Calculations on Tl2SrMgCl6 (R-3) with r2SCAN+rVV10 yield an effective hole mass parallel to the ab plane of 3.8 m0 and a m$_h$* (∥ c) of 2.0 m0.
With r2SCAN+U, we obtain for trigonal Ni$_2$RaF$_6$ (P$\bar{3}$1m, trigonal) an effective hole mass parallel to the ab plane of 9.4 m0 and a m$_h$* (∥ c) of 14 m0.
With r²SCAN, we obtain for orthorhombic YCmS$_3$ (Cmcm, orthorhombic) a m$_h$* (∥ c) of 0.37 m0, a m$_h$* (∥ b) of 1.6 m0 and a m*$_h$,a of 1.7 m0.
With r²SCAN, we obtain for GdPaO4 (R-3m) an effective hole mass parallel to the ab plane of 4.1 m0 and a m$_h$* (∥ c) of 6.3 m0.